With HSE06 ΔSCF on r²SCAN+rVV10 geometries, we obtain for a C atom (in C2H5; bonded to 2 H and C, and to Si of the surface) of reacted GaEt3 (split into C4H10Ga (on Ge) and C2H5 (on Si)) on buckled-dimer Si0.5Ge0.5(100)p(2×2) surface without adsorbates (coverage 0.82 per nm²) (remark: its lab check passed, but had no case like this; one random arrangement of the alloy; other products may be lower) a binding energy Eb of the carbon 1s level with respect to the vacuum level of the surface without adsorbates (calibrated to one measured line) of 288.84 eV.

Calculations on a C atom (bonded to 3 H, and to 2 Mo of the surface) of intact adsorbed AlHMe2 on clean Mo(110) surface (coverage 0.89 per nm²) with PBEsol ΔSCF on r²SCAN+rVV10 geometries (remark: its lab check passed, but had no case like this; partly dissociated, with a bond stretched by over 18%; at best metastable, as a reacted form is lower) yield a C 1s core-level binding energy relative to EF (calibrated against one experimental peak) of 284.17 eV.

Calculations on a C atom (bonded to H, 2 C and Ru; C-C 1.44 to 1.49 Å, C-Ru 2.22 Å; one of 2 alike) of intact adsorbed Ru(EtCp)2 on bare Ge(100), with buckled dimers (p(2×2)) (coverage 0.78 per nm²) with HSE06 ΔSCF on r²SCAN+rVV10 geometries (remark: its lab check passed, but had no case like this; partly dissociated, with a bond stretched by over 18%) yield a binding energy Eb of the carbon 1s level with respect to the vacuum level of the surface without adsorbates (calibrated to one measured line) of 289.03 eV.

Calculations on a C atom (in a molecule with no bond to the surface; bonded to 3 H and O) of intact adsorbed SiMe3(OMe) on Si(100)(2×1) with 0.5 ML OH and 0.5 ML H paired on each dimer, with OH confined to one side of the row (coverage 0.85 per nm²) with PBEsol ΔSCF on r²SCAN+rVV10 geometries (remark: its lab check passed, but had no case like this; the surface is metastable, as it has a lower form) yield a binding energy Eb of the carbon 1s level with respect to the vacuum level of the surface without adsorbates (calibrated to one measured line) of 291.72 eV.

Calculations on a C atom (bonded to 3 H and C; 3.8 Å above the adsorbate-free surface's top heavy atom; one of 2 alike) of intact adsorbed SiH3(NiPr2) on pristine monoclinic HfO2(-111) (coverage 0.76 per nm²) with PBEsol ΔSCF on r²SCAN+rVV10 geometries (remark: its lab check passed, but had no case like this; at best metastable, as a reacted form is lower) yield a binding energy Eb of the carbon 1s level with respect to the vacuum level of the surface without adsorbates (calibrated to one measured line) of 289.72 eV.

With HSE06 ΔSCF on r²SCAN+rVV10 geometries, we obtain for a C atom (in C4H10AlO; bonded to 3 H and C; one of 2 alike) of reacted AlMe2(OiPr) (split into C4H10AlO (on Ga and N) and CH3 (on Ga)) on clean (10-10)-oriented GaN surface (coverage 1.01 per nm²) (remark: its lab check passed, but had no case like this; other products may be lower) a binding energy Eb of the carbon 1s level with respect to the vacuum level of the surface without adsorbates (calibrated to one measured line) of 289.69 eV.

Calculations on a surface C atom (bonded to 3 H, and to Cl of the adsorbate; 0.4 Å above the adsorbate-free surface's top heavy atom) beside reacted SiCl4 (split into Cl3Si (on O) and CH3Cl (with CH3 from the slab, with no bond to the surface)) on OCH3-terminated α-cristobalite SiO2(101) (4.9 OCH3/nm²) (coverage 0.61 per nm²) with r²SCAN ΔSCF on r²SCAN+rVV10 geometries (remark: its lab check passed, but had no case like this; other products may be lower) yield a binding energy Eb of the carbon 1s level with respect to the vacuum level of the surface without adsorbates (calibrated to one measured line) of 290.58 eV.

With r²SCAN ΔSCF on r²SCAN+rVV10 geometries, we obtain for a C atom (bonded to 2 H, O and C) of intact adsorbed EtOH on clean (111)-oriented Cu2O surface (coverage 0.81 per nm²) (remark: its lab check passed, but had no case like this; another termination may be more stable; the surface is metastable, as it has a lower form; includes a rearrangement of the slab; less sure, as electrons probably drifted into a level that the hole pulls down) a binding energy Eb of the carbon 1s level with respect to the vacuum level of the surface without adsorbates (calibrated to one measured line) of 292.13 eV.

Calculations on a C atom (bonded to 3 H and C; one of 4 alike) of intact adsorbed Zr(NEtMe)4 on hydroxylated monoclinic ZrO2(-111), with 4.5 bridging OH per nm² (coverage 0.75 per nm²) with HSE06 ΔSCF on r²SCAN+rVV10 geometries (remark: its lab check passed, but had no case like this; a bond of the surface opens) yield a binding energy Eb of the carbon 1s level with respect to the vacuum level of the surface without adsorbates (calibrated to one measured line) of 289.38 eV.

With r²SCAN ΔSCF on r²SCAN+rVV10 geometries, we obtain for a C atom (in C5H7O2; bonded to H and 2 C) of reacted acetylacetone (enol) (split into C5H7O2 (on Al) and H (on O)) on bare a-Al2O3 surface (coverage 0.90 per nm²) (remark: one small patch, and a learned potential made the glass; other products may be lower) a binding energy Eb of the carbon 1s level with respect to the vacuum level of the surface without adsorbates (calibrated to one measured line) of 290.55 eV.

With PBEsol ΔSCF on r²SCAN+rVV10 geometries, we obtain for a C atom (in C6H16NSi; bonded to H, N and 2 C; C-N 1.51 Å, C-C 1.52 to 1.53 Å) of reacted SiH3(NiPr2) (split into C6H16NSi (on Ga and O) and H (on Ga)) on bare β-Ga2O3(010) (coverage 0.73 per nm²) (remark: its lab check passed, but had no case like this; the surface is metastable, as it has a lower form; other products may be lower) a binding energy Eb of the carbon 1s level with respect to the vacuum level of the surface without adsorbates (calibrated to one measured line) of 291.37 eV.

Calculations on a C atom (bonded to H and 2 C) of intact adsorbed HfCp2Me2 on clean Ru(0001) surface (coverage 0.99 per nm²) with r²SCAN ΔSCF on r²SCAN+rVV10 geometries (remark: its lab check passed, but had no case like this; partly dissociated, with a bond stretched by over 18%) yield a C 1s core-level binding energy relative to EF (calibrated against one experimental peak) of 284.20 eV.

Calculations on a C atom (in C2H6N; bonded to 3 H and N; one of 2 alike) of the adsorbed product of the step Ta(NMe2)5 → Ta(NMe2)4* + NMe2* on clean (101) face of TiO2 in the anatase structure (coverage 0.86 per nm²) with r²SCAN ΔSCF on r²SCAN+rVV10 geometries (remark: its lab check passed, but had no case like this; the product may have lower forms) yield a binding energy Eb of the carbon 1s level with respect to the vacuum level of the surface without adsorbates (calibrated to one measured line) of 290.62 eV.

With HSE06 ΔSCF on r²SCAN+rVV10 geometries, we obtain for a C atom (bonded to 3 H and Ga; one of 3 alike) of intact adsorbed GaMe3 on a-Si3N4 with 4.3 F/nm² and 4.3 NH/nm² (coverage 0.86 per nm²) (remark: its lab check passed, but had no case like this; one small patch, and a learned potential made the glass; the surface is metastable, as it has a lower form) a binding energy Eb of the carbon 1s level with respect to the vacuum level of the surface without adsorbates (calibrated to one measured line) of 287.95 eV.

Calculations on a C atom (in CH3; bonded to 3 H, and to Rh of the surface) of the adsorbed product of the step SiMe3* → SiMe2* + Me* (earlier: SiMe3(NMe2) dissociates at its bond to NMe2) on clean Rh(111) surface (coverage 1.01 per nm²) with PBEsol ΔSCF on r²SCAN+rVV10 geometries (remark: its lab check passed, but had no case like this; the product may have lower forms) yield a C 1s core-level binding energy relative to EF (calibrated against one experimental peak) of 282.94 eV.

With RPBE ΔSCF on r²SCAN+rVV10 geometries, we obtain for a C atom (bonded to O and 3 C) of intact adsorbed tBuOH on clean Ir(111) surface (coverage 0.98 per nm²) (remark: its lab check passed, but had no case like this) a C 1s core-level binding energy relative to EF (calibrated against one experimental peak) of 286.42 eV.

With HSE06 ΔSCF on r²SCAN+rVV10 geometries, we obtain for a C atom (in C2H5; bonded to 2 H and C, and to Al of the surface) of reacted AlEt3 (split into C4H10Al (on Al and N) and C2H5 (on Al)) on clean (10-10)-oriented AlN surface (coverage 1.08 per nm²) (remark: its lab check passed, but had no case like this; other products may be lower) a binding energy Eb of the carbon 1s level with respect to the vacuum level of the surface without adsorbates (calibrated to one measured line) of 288.24 eV.

With PBEsol ΔSCF on r²SCAN+rVV10 geometries, we obtain for a C atom (bonded to H, 2 C and Hf) of intact adsorbed HfCp(NMe2)3 on hydroxylated wurtzite ZnO(0001), with 5.6 bridging OH per nm² (coverage 0.92 per nm²) (remark: its lab check passed, but had no case like this; the slab has an unscreened polarization field; partly dissociated, with a bond stretched by over 18%; the slab's own field lowers the top's lines by roughly 0.2 eV against the substrate's; a bond of the surface opens) a binding energy Eb of the carbon 1s level with respect to the vacuum level of the surface without adsorbates (calibrated to one measured line) of 286.49 eV.

Calculations on a C atom (in C12H29N3Ta; bonded to 2 H, N and C; one of 4 alike) of the adsorbed product of the step O-H* + Ta(NtBu)(NEt2)3 → O-Ta(NtBu)(NEt2)2* + HNEt2 on Ta2O5 (amorphous, 4.7 surface OH per nm²) (coverage 0.79 per nm²) with PBEsol ΔSCF on r²SCAN+rVV10 geometries (remark: its lab check passed, but had no case like this; one small patch, and a learned potential made the glass; the surface is metastable, as it has a lower form; the product may have lower forms) yield a binding energy Eb of the carbon 1s level with respect to the vacuum level of the surface without adsorbates (calibrated to one measured line) of 289.48 eV.

Calculations on a C atom (in CHF2; bonded to H and 2 F, and to O of the surface) of reacted CF2 (turned into CHF2 (with H from the slab, on O)) on TiN(111) with a complete O monolayer at the would-be N positions and 1/3 ML of H bound to O (coverage 1.08 per nm²) with RPBE ΔSCF on r²SCAN+rVV10 geometries (remark: its lab check passed, but had no case like this; an idealized termination; other products may be lower) yield a C 1s core-level binding energy relative to EF (calibrated against one experimental peak) of 291.15 eV.

With r²SCAN ΔSCF on r²SCAN+rVV10 geometries, we obtain for a C atom (bonded to 2 F, and to 2 Si and 2 Ti of the surface) of intact adsorbed CF2 on clean (001) face of TiSi2 in the C54 structure (coverage 0.64 per nm²) (remark: its lab check passed, but had no case like this; the thin slab distorts; the surface is metastable, as it has a lower form; at best metastable, as a reacted form is lower) a C 1s core-level binding energy relative to EF (calibrated against one experimental peak) of 287.21 eV.

With HSE06 ΔSCF on r²SCAN+rVV10 geometries, we obtain for a C atom (bonded to 2 O and C) of intact adsorbed acetic acid on bare zinc-blende ZnS(110) (coverage 0.82 per nm²) (remark: its lab check passed, but had no case like this; less sure, as electrons probably drifted into a level that the hole pulls down) a binding energy Eb of the carbon 1s level with respect to the vacuum level of the surface without adsorbates (calibrated to one measured line) of 294.83 eV.

With r²SCAN ΔSCF on r²SCAN+rVV10 geometries, we obtain for a C atom (in C10H14CuO4; bonded to H, 2 C and Cu) of the adsorbed product of the step Cu(acac)2 → Cu(acac)* + acac* on clean Cu(111) surface (coverage 1.14 per nm²) (remark: its lab check passed, but had no case like this; the product may have lower forms) a C 1s core-level binding energy relative to EF (calibrated against one experimental peak) of 284.15 eV.